compound, symmetry, functional, result, measured
Ru2TaIn, "P4/mmm, tetragonal", r2SCAN, states at Fermi level with spin-orbit coupling 0.27 per eV per atom, -
RbLa2C6O6N6Cl, P63/m, r²SCAN shifted to the HSE06 gap, refractive index at long wavelengths 1.83; electronic permittivity 3.35; refractive index at 589 nm 1.86; birefringence at long wavelengths 0.249; birefringence at 589 nm 0.269; Abbe number 37, -
C22H26N4O4, "P-1, triclinic", r²SCAN+rVV10, elastic constant (C45) -5.4 GPa; elastic constant (C46) -0.7 GPa; elastic constant (C56) 2.1 GPa, -
RbLiTcCl6, "P-31c, trigonal", r²SCAN+rVV10, nearest neighbours (Tc–Cl) 2.36 Å; nearest neighbours (Li–Cl) 2.52 Å; nearest neighbours (Rb–Cl) 3.23 Å, -
K4Na2Pd(HIO6)2·8H2O, "P-1, triclinic", r2SCAN, field gradient Vzz (Na) 0.66 ×10²¹ V/m²; field gradient's asymmetry (Na) 0.54; quadrupole coupling size (Na) 1.66 MHz; highest NQR line (Na) 0.871 MHz; field gradient Vzz (I) 7.33 ×10²¹ V/m²; field gradient's asymmetry (I) 0.85, -
LiTiSi2O6 clinopyroxene, "C2/c, monoclinic", r²SCAN+U, mean electron mass 13.00 electron masses, -
Bi3CoO6, "Cmc21, orthorhombic", r²SCAN+U, nearest neighbours (Co–O) 1.80 Å; nearest neighbours (Bi–O) 2.17 Å, -
NbP2S8, "P-4n2, tetragonal", r2SCAN, "electrons per atom (filled shells, Nb 4d) 4.0; band centre from the valence band top (filled shells, Nb 4d) -3.03 eV; electrons per atom (filled shells, P 3p) 2.8; electrons per atom (filled shells, S 3p) 4.4; band centre from the valence band top (filled shells, S 3p) -3.44 eV", -
Sr4Pd3Sn, Pmm2, r2SCAN, states at the Fermi level 0.54 per eV per atom, -
Li2Mg2RhPdZn2, "P-4m2, tetragonal", r2SCAN, volume 14.7 Å³ per atom, -
GaAsO4, "C2221, orthorhombic", r2SCAN, shear modulus 20.9 GPa; Young's modulus 45.6 GPa; Poisson ratio 0.09; density 3.90 g/cm³; hydrostatic bulk modulus 18.6 GPa; universal anisotropy index 1.8, "GaAsO4 (hexagonal, P3121): density = 4.2 g/cm³"
Pb3(PO4)2, "C2/c, monoclinic", r2SCAN, "electrons per atom (filled shells, Pb 6s) 1.9; band centre from the valence band top (filled shells, Pb 6s) -5.04 eV; electrons per atom (filled shells, Pb 6p) 0.9; band centre from the valence band top (filled shells, Pb 6p) -3.39 eV; electrons per atom (filled shells, P 3p) 1.0; band centre from the valence band top (filled shells, P 3p) -5.00 eV", -
RuS3O9, Cc, r2SCAN, volume 13.6 Å³ per atom, -
Ca5Au6, Immm, r2SCAN, reflectance (450 nm) 48 %; reflectance (550 nm) 44 %; reflectance (633 nm) 44 %; reflectance (650 nm) 43 %, -
CuAl2Cr3S8, R3m, r2SCAN, quadrupole coupling size (Cr) 1.58 MHz; highest NQR line (Cr) 0.900 MHz, -
Zr4CrZn3, "P4/mmm, tetragonal", r2SCAN, states at the Fermi level 0.54 per eV per atom, -